Simulation summary

| formula | space group | method | result |
|---|---|---|---|
| hexagonal Rb<sub>4</sub>CuSbBr<sub>3</sub> | #187 | PET-OMat-S (machine-learned potential) | energy of formation -1.1 eV/atom |
| orthorhombic CoCu | #65 | EAM (force field) | lowest optical phonon at the zone centre (negative if imaginary) 121.6 cm⁻¹ |